A C atom (bonded to O and Co; C-O 1.14 Å, C-Co 1.78 Å) of intact adsorbed Co(CO)3(NO) on hydroxylated monoclinic HfO2(-111), with 2.3 terminal OH and 2.3 bridging OH per nm² (coverage 0.76 per nm²) was studied in r²SCAN ΔSCF on r²SCAN+rVV10 geometries (remark: not checked against measurements; a bond of the surface opens; less sure, as electrons probably drifted into a level that the hole pulls down), where its core-level C 1s binding-energy shift (relative to C bonded to O and Co in gaseous Co(CO)3(NO)) equals -1.88 eV and its final-state (screening) part of the C 1s shift (relative to C bonded to O and Co in gaseous Co(CO)3(NO)) equals -1.32 eV.
Within r²SCAN+rVV10, the band of the Hf-O stretch of OH bonded to Hf (the 3rd highest in wavenumber of 3 such; one mode per cell) at the reacting site after the step O-Hf(C5H5)(OH)2* + H2O → O-Hf(OH)3* + CpH (earlier: HfCp(NMe2)3 binds at O-H and loses NMe2 as HNMe2, then H2O replaces the grafted group's NMe2 with OH, releasing HNMe2 (twice)) on SiO2(101) (α-cristobalite, 4.9 single silanols/nm²) (1.6 nm² surface cell) (remark: such values missed their lab check in r2SCAN+rVV10; the product may have lower forms; less sure, as it couples to atoms that were held) is found to have a harmonic wavenumber of 574 cm-1.
The (Ga_In + Zn_In) complex in c-indium oxide (charge 0, spin 1/2, on the In site with 6 O at a mean 2.18 Å and the In site with 6 O at a mean 2.19 Å, about C1 symmetry, nucleus: In with 6 O at 2.13 to 2.21 Å, 2.21 Å from the atom with the most spin) was studied in DFT-HSE06 (remark: a lower, rearranged state exists; the isotropic part lacks core polarization), where its isotropic ¹¹⁵In hyperfine coupling a equals -104 MHz and its axial ¹¹⁵In hyperfine coupling b (A∥ = a + 2b) equals -2.89 MHz.
Within r²SCAN on HSE06 geometries, S on C's site next to a vacancy of Si in 4H-SiC (P63mc) (4H polytype, charge +1, spin 3/2, on the hexagonal site of Si and the quasi-cubic site of C, about Cs symmetry, nucleus: Si with 4 C at 1.84 to 1.89 Å, 1.84 Å from the atom with the most spin, mean of 4 alike) (remark: a state with opposed spins is lower; the ground state is unsure; the isotropic part lacks core polarization) is found to have an isotropic ²⁹Si hyperfine coupling a of 10.9 MHz and an axial ²⁹Si hyperfine coupling b (A∥ = a + 2b) of 0.18 MHz.
Within transition-state theory with Eckart tunneling on r²SCAN-D4//ωB97X-D3(BJ), the gas-phase reaction of Ir(cod)Cp with CH3OH giving Ir(CH3O)(cod) and cyclopentadiene (cod: 1,5-cyclooctadiene) (remark: the same calculation in ωB97M-V missed its lab check on rates) is found to have a log10 of the rate constant in cm³ molecule⁻¹ s⁻¹ (100 °C, high-pressure limit) of -31.6, a log10 of the rate constant in cm³ molecule⁻¹ s⁻¹ (200 °C, high-pressure limit) of -26.7, a log10 of the rate constant in cm³ molecule⁻¹ s⁻¹ (300 °C, high-pressure limit) of -23.5 and a log10 of the rate constant in cm³ molecule⁻¹ s⁻¹ (400 °C, high-pressure limit) of -21.4.
Within DFT-PBEsol, the band of the Si-H stretch of SiH3 bonded to O (the 2nd highest in wavenumber of 3 such; one mode per cell) at the reacting site before the step O-H* + O-SiH3* → (O)2SiH2* + H2 (earlier: SiH3(NiPr2) binds at O-H and loses NiPr2 as HNiPr2) on amorphous InGaZnO4 surface model (OH coverage = 6.9 nm⁻²) (1.2 nm² surface cell) (remark: such values missed their lab check in r2SCAN+rVV10; one small patch, and a learned potential made the glass) is found to have a harmonic wavenumber of 2115 cm-1.
The reaction SiCl3* → SiCl2* + Cl* (further dissociation; following Si2Cl6 → SiCl3* + SiCl3*; the grafted Si is bonded to one N of the surface; SiCl3 = trichlorosilyl) on unpassivated β-Si3N4(0001) (1.50 nm² supercell) was studied in r²SCAN+rVV10 (remark: the starting surface has a lower form), where its Si-N distance at the transition state (a bond that the reaction forms) equals 3.27 Å, its Si-Cl distance at the transition state (a bond that the reaction breaks) equals 2.28 Å and its lower bound on the transition state's imaginary frequency equals 131 cm-1.
Within DD-r²SCAN, the (Mg_Ga + V_Ga) complex in monoclinic gallium oxide (4-fold O-coordinated Ga site (mean distance 1.84 Å) and 4-fold O-coordinated Ga site (mean distance 1.84 Å), total magnetic moment 2 μB for q = +2 and 1 μB for q = +1) (remark: the same atoms are lower as another defect; such values missed their lab check) is found to have a vertical emission energy if radiative (electron capture at charge +2) of 2.65 eV and a vertical photoionization energy (electron release from charge +1) of 5.54 eV.